## SiH$_4$ adsorbed on Mo(321) with an Si precoverage of 5.4 nm⁻², lateral cell area: 1.11 nm²
rev-vdW-DF2 results
remark: this method missed its lab check on clean surfaces; an adsorbed state may be short-lived; it may split as it lands
adsorption energy E$_{ads}$ (negative = bound): -1.57 eV

## anti-aligned CdCl$_2$-on-SnSe$_2$ bilayer under in-plane interlayer translation from the AbC AcB to the AbC BaC registry, site letters run upward, cations lowercase and anions uppercase, layers constrained to equal in-plane lattice constants
LDA results
remark: not checked against measurements; the LDA lacks long-range dispersion
layer–layer binding energy per unit area, AbC AcB stacked: 8.10 meV Å⁻²

## Ir(cod)Cp adsorbed on Ir(111) precovered with 7.4 O per nm², 1.61 nm² cell, cod: 1,5-cyclooctadiene
rev-vdW-DF2 results
net Bader charge of the adsorbate: 0.53 e
ΔΦ (after minus before adsorption): -1.66 eV
largest harmonic frequency of the adsorbed species: 3156 1/cm

## wurtzite AlN in P63mc, Ge on Al's site next to Zn on Al's site, charge -1, spin 1/2, about C1 symmetry, nucleus: N with 3 Al at 1.87 to 1.89 Å and 1 Ge at 1.99 Å, 1.99 Å from the atom with the most spin
HSE06 results
remark: this charge is never the stable one
principal component of A(¹⁴N) with the smallest absolute value: 70.1 MHz
¹⁴N principal hyperfine coupling constant (middle by magnitude): 70.3 MHz
principal ¹⁴N hyperfine coupling constant of largest magnitude: 89.7 MHz
core polarisation term of the ¹⁴N isotropic HFCC: -5.32 MHz

## dissociation of adsorbed SiH$_4$ into adsorbed SiH$_3$ and H on the Br-covered, Si-terminated Mo$_3$Si(110) surface (7.4 Br nm⁻²), lateral cell area: 1.35 nm²
r2SCAN+rVV10//rev-vdW-DF2 results
remark: not checked against measurements; the layer rearranges into a higher form than its reference, and a lower one may exist; an adsorbed state may be short-lived
reaction energy with each species adsorbed separately: 0.25 eV

## cubic yttrium sesquioxide, Y-site Sn ($\mathrm{Sn_{Y}}$), charge state 0, total spin 1/2, Y site with CN = 6 (avg. Y–O 2.28 Å), point group ≈ S$_6$
r2SCAN on HSE06 geometries results
remark: this charge is never the stable one
net spin magnetization summed over all O sites: 0.58 electrons
net spin magnetization summed over all Sn sites: 0.33 electrons
net spin magnetization summed over all Y sites: 0.09 electrons

## *AlHCl₂ → *AlCl₂ + *H over Co(0001)
RPBE//rev-vdW-DF2 results
remark: no saddle, as the path falls straight to the products; the top lies below the separated reactants or products
barrier along the proposed path, relative to the gas-phase reactant: -0.68 eV

## luzonite Ga$_{0.75}$Al$_{0.25}$As in No. 215, interstitial Si atom ($\mathrm{Si_{i}}$), ordered alloy
r2SCAN with HSE06 band edges results
remark: a lower state may be missing
charge-state transition level (+2/0) referenced to the VBM: 0.85 eV
charge-state transition level (+2/0) under the CBM: 0.82 eV

## aqueous cleavage of the Si-O bond of Si(OH)3-OB(OH)3⁻ (a cluster model of borosilicate glass) by H3PO4 with H3O⁺, with 3 extra water molecules treated explicitly, 1 mol L⁻¹ preassembled etchant, via an associative pathway
LC-ωPBE-D3(BJ)/SMD//B3LYP-D4 results
remark: this method missed its lab check
relative free energy of the product complex (PC) at 25 °C, with the sum of the isolated reactants set to zero: -26.7 kJ mol⁻¹

## hydroxylated monoclinic-phase HfO$_2$(-111) at 2.3 terminal plus 2.3 bridging OH per nm², reaction OH* + NH3 → NH2* + H2O (surface group's replacement), lateral cell size 1.31 nm²
HSE06-D3(BJ)//r2SCAN+rVV10 results
remark: not checked against measurements; no saddle was found; the barrier may be largely the molecule's release from another site
activation energy from the adsorbed state: 2.14 eV

## Zn4SeS3 in P-43m, P on S's site, an ordered alloy
DD-RSH-CAM results
shortest P–S separation, defect charge +3: 2.13 Å
distance of the P atom from the lattice site, charge +3: 1.49 Å
shortest P–Se separation, defect charge +2: 2.29 Å
distance of the P atom from the lattice site, charge +2: 0.90 Å
shortest P–Zn separation, defect charge +1: 2.33 Å
distance of the P atom from the lattice site, charge +1: 0.77 Å

## aqueous conversion of [TaO(C6H4NO2)(OH)3]⁻ (distorted octahedral, singlet, ligand bound by 1 carboxyl O and 1 ring N) to [Ta(C6H4NO2)(OH)5]⁻ (pentagonal bipyramidal, singlet, ligand bound by 1 carboxyl O and 1 ring N), balanced by liquid water; ligand, in any protonation state: picolinate
LC-ωPBE-D3(BJ)/SMD//B3LYP-D4 with no outer waters results
remark: not checked against measurements
ΔG° at 25 °C: 30.0 kJ mol⁻¹

## (111) face of bare aluminum, ordered monolayer of the sulfonic acid C18H38O3S (R-SO3H → RSO3* + ½ H2, R = octadecyl), molecular coverage 4.84 nm⁻², 1 per periodic cell
BEEF-vdW on rev-vdW-DF2 geometries results
remark: not checked against measurements; a thicker slab binds a little more weakly
per-molecule reaction energy ΔE$_r$ (from the uncoated surface and gaseous reactant, ΔE$_r$ < 0 favorable): -2.75 eV

## corundum (aluminum(III) oxide), Cl-Zr pair ($\mathrm{Cl_{O}}$–$\mathrm{Zr_{Al}}$), charge +1, spin 1/2, about C1 symmetry, nucleus: O with 3 Al at 1.85 to 2.04 Å and 1 Zr at 2.20 Å, 2.2 Å from the atom with the most spin
DD-PBE0 on HSE06 geometries results
¹⁷O isotropic hyperfine coupling constant: -2.71 MHz
anisotropic ¹⁷O hyperfine coupling constant b (A∥ = a + 2b): -3.32 MHz
¹⁷O quadrupolar coupling constant C$_Q$: 2.36 MHz
N↑ − N↓ in the atom's Voronoi cell: 0.036 electrons

## added Ag atom in a-Si$_2$N$_2$O, defect charge -1, E$_F$ at mid-gap, mean over cells (lowest-energy site in each)
HSE06 on r2SCAN geometries results
remark: not checked against measurements; a learned potential made the glass; the guest binds to a flaw of the glass in some cells
solution energy relative to a free Ag atom: 0.03 eV

## amorphous 3:2:1 indium-gallium-zinc oxide, O atom (bonded to 2 In and 1 Ga; 3.27 Å from the defect) at an O vacancy (charge 0; the missing O was bonded to 2 In, 1 Ga and 1 Zn; nearest metals Zn at 1.5 Å, Ga at 1.7 Å, In at 2.2 Å, In at 2.7 Å and In at 3.2 Å)
r2SCAN results
remark: such values missed their lab check; a learned potential made the glass
electric quadrupole coupling constant C_Q of the O-17 nucleus: 3.89 MHz
electric field gradient asymmetry parameter: 0.49